DFT results

Calculations on Hg4Pb2Se3S3 (P1, no. 1) (+3% (001) biaxial strain) with r2SCAN meta-GGA yield a softest optical mode frequency at q = 0 (negative if unstable) of 15.08 cm⁻¹, a direction-averaged optical dielectric constant of 8.163 and a direction-averaged n(0) of 2.857.
Calculations on Ta3W2 intermetallic (R-3m, no. 166) with HSE06 hybrid DFT yield a softest optical mode frequency at q = 0 (negative if unstable) of 147.4 cm⁻¹.
Calculations on InGaTlSb3 (Cc) with GGA-PBEsol yield a softest optical mode frequency at q = 0 (negative if unstable) of 27.27 cm⁻¹.
With HSE06 hybrid DFT, we obtain for Zr4CN3 (Pm-3m, no. 221) a softest optical mode frequency at q = 0 (negative if unstable) of 214.4 cm⁻¹.
With HSE06 hybrid DFT, we obtain for Nb3Rh (Pm-3n) (+0.75% biaxial strain in the (001) plane) a softest optical mode frequency at q = 0 (negative if unstable) of 108.2 cm⁻¹.
Calculations on TiRuCoGa intermetallic (F-43m, no. 216) (under 4 GPa pressure) with HSE06 hybrid DFT yield a softest optical mode frequency at q = 0 (negative if unstable) of 239.5 cm⁻¹.
With PET-MAD-S 1.6+D3(BJ) (machine-learned potential), we obtain for LuHAt2 (P63/mmc) (at 4 GPa) a softest optical mode frequency at q = 0 (negative if unstable) of 21.35 cm⁻¹.
Calculations on niobium molybdenum silicide (NbMo4Si) (Amm2, no. 38) (uniaxial strain ∥ [001]: +2%, transverse dimensions constant) with PET-OMat-S (machine-learned potential) yield a softest optical mode frequency at q = 0 (negative if unstable) of 79.48 cm⁻¹.